{"compound": "the gas-phase reaction Ru(cymene) + Si(OH)4 → RuH(OSi(OH)3)(cymene)", "system": "second reactant: a molecular model of a silanol, in a model with no Si-H; surface modeled: silica; cymene: p-cymene", "method": "transition-state theory with Eckart tunneling on ωB97M-V//ωB97X-D3(BJ) (ωB97X-V for some structures)", "remark": "not checked against measurements; another of the model's groups binds in the highest saddle, which may lie too low; needs a change of spin, so may be far slower; overstated, as the saddle lies below the reactants", "log10 of the singlet-channel high-pressure limiting rate coefficient in cm³ molecule⁻¹ s⁻¹ at 100 °C": -13.0, "log10 of the singlet-channel high-pressure limiting rate coefficient in cm³ molecule⁻¹ s⁻¹ at 200 °C": -13.9, "log10 of the singlet-channel high-pressure limiting rate coefficient in cm³ molecule⁻¹ s⁻¹ at 300 °C": -14.5, "log10 of the singlet-channel high-pressure limiting rate coefficient in cm³ molecule⁻¹ s⁻¹ at 400 °C": -14.9}
{"compound": "the gas-phase protolysis SiH3CH3 + HCl → SiH3Cl + CH4", "method": "transition-state theory with Eckart tunneling on CCSD(T)//ωB97X-D3(BJ)", "remark": "the same calculation in ωB97M-V missed its lab check on rates", "log10 of the high-pressure-limit rate constant (cm³ molecule⁻¹ s⁻¹) at 100 °C": -38.2, "log10 of the high-pressure-limit rate constant (cm³ molecule⁻¹ s⁻¹) at 200 °C": -32.8, "log10 of the high-pressure-limit rate constant (cm³ molecule⁻¹ s⁻¹) at 300 °C": -29.2, "log10 of the high-pressure-limit rate constant (cm³ molecule⁻¹ s⁻¹) at 400 °C": -26.7}
{"compound": "gas-phase conversion of Al(CH3)2Cl to Al(SiCl3)(CH3)2 via silylation by SiHCl3 with release of HCl", "method": "transition-state theory with Eckart tunneling on r2SCAN-D4//ωB97X-D3(BJ)", "remark": "not checked against measurements", "log10 of the high-pressure-limit rate constant (cm³ molecule⁻¹ s⁻¹) at 100 °C": -34.1, "log10 of the high-pressure-limit rate constant (cm³ molecule⁻¹ s⁻¹) at 200 °C": -30.0, "log10 of the high-pressure-limit rate constant (cm³ molecule⁻¹ s⁻¹) at 300 °C": -27.3, "log10 of the high-pressure-limit rate constant (cm³ molecule⁻¹ s⁻¹) at 400 °C": -25.4}
{"compound": "the gas-phase oxidative addition Ru(CO)4 + SiH2Cl2 → Ru(SiH2Cl)Cl(CO)4", "method": "transition-state theory with Eckart tunneling on PW6B95-D3(BJ)//ωB97X-D3(BJ)", "remark": "the same calculation in ωB97M-V missed its lab check on rates; overstated, as the saddle lies below the reactants; may be far slower at low pressure", "log10 of the high-pressure-limit rate constant (cm³ molecule⁻¹ s⁻¹) at 100 °C": -16.2, "log10 of the high-pressure-limit rate constant (cm³ molecule⁻¹ s⁻¹) at 200 °C": -16.0, "log10 of the high-pressure-limit rate constant (cm³ molecule⁻¹ s⁻¹) at 300 °C": -15.9, "log10 of the high-pressure-limit rate constant (cm³ molecule⁻¹ s⁻¹) at 400 °C": -15.7}
{"compound": "gas-phase abstraction Ir(EtCp)(cod) + H → Ir(cyclo[C(CH2CH2)CHCHCHCH])(cod) + H2", "system": "cod: 1,5-cyclooctadiene", "method": "transition-state theory with Eckart tunneling on PW6B95-D3(BJ)//ωB97X-D3(BJ)", "remark": "not checked against measurements", "log10 of the high-pressure-limit rate constant (cm³ molecule⁻¹ s⁻¹) at 100 °C": -15.0, "log10 of the high-pressure-limit rate constant (cm³ molecule⁻¹ s⁻¹) at 200 °C": -14.2, "log10 of the high-pressure-limit rate constant (cm³ molecule⁻¹ s⁻¹) at 300 °C": -13.6, "log10 of the high-pressure-limit rate constant (cm³ molecule⁻¹ s⁻¹) at 400 °C": -13.2}
{"compound": "the gas-phase silylation SnCl4 + SiH4 → Sn(SiH3)Cl3 + HCl", "method": "transition-state theory with Eckart tunneling on PW6B95-D3(BJ)//ωB97X-D3(BJ)", "remark": "not checked against measurements", "log10 of the high-pressure-limit rate constant (cm³ molecule⁻¹ s⁻¹) at 100 °C": -38.8, "log10 of the high-pressure-limit rate constant (cm³ molecule⁻¹ s⁻¹) at 200 °C": -33.2, "log10 of the high-pressure-limit rate constant (cm³ molecule⁻¹ s⁻¹) at 300 °C": -29.5, "log10 of the high-pressure-limit rate constant (cm³ molecule⁻¹ s⁻¹) at 400 °C": -26.9}
{"compound": "the gas-phase protolysis SiBr4 + HI → SiBr3I + HBr", "method": "transition-state theory with Eckart tunneling on PW6B95-D3(BJ)//ωB97X-D3(BJ)", "remark": "the same calculation in ωB97M-V missed its lab check on rates", "log10 of the high-pressure-limit rate constant (cm³ molecule⁻¹ s⁻¹) at 100 °C": -35.8, "log10 of the high-pressure-limit rate constant (cm³ molecule⁻¹ s⁻¹) at 200 °C": -30.9, "log10 of the high-pressure-limit rate constant (cm³ molecule⁻¹ s⁻¹) at 300 °C": -27.7, "log10 of the high-pressure-limit rate constant (cm³ molecule⁻¹ s⁻¹) at 400 °C": -25.4}
{"compound": "the gas-phase ligand exchange MoOCl3 + SiH2I2 → MoOCl2I + SiH2ClI", "method": "transition-state theory with Eckart tunneling on r2SCAN-D4//ωB97X-D3(BJ)", "remark": "not checked against measurements", "log10 of the high-pressure-limit rate constant (cm³ molecule⁻¹ s⁻¹) at 100 °C": -20.2, "log10 of the high-pressure-limit rate constant (cm³ molecule⁻¹ s⁻¹) at 200 °C": -19.3, "log10 of the high-pressure-limit rate constant (cm³ molecule⁻¹ s⁻¹) at 300 °C": -18.7, "log10 of the high-pressure-limit rate constant (cm³ molecule⁻¹ s⁻¹) at 400 °C": -18.3}